First-principles data

Mo deposition on an Mo(110) substrate by thermal ALD with sequential exposures to Mo(C<sub>6</sub>H<sub>6</sub>)<sub>2</sub> and then O<sub>3</sub>, doses: 10 Pa for 2 s then 100 Pa for 10 s, with 5 s purges / a mean-field microkinetic model on optB88-vdW//rev-vdW-DF2 (worse than guessing on published processes) (remark: this model missed its lab check; the model has no sink for the precursor's carbon, so any that stays limits growth; saturation is unsure, as dense layers rebuild the surface; unlimited, CVD-like growth from an endless supply of gas, with solid C favoured; the precursor alone deposits more if its residues can form a compound) / net growth per cycle (GPC) of Mo at 400 °C: 300 atoms/nm²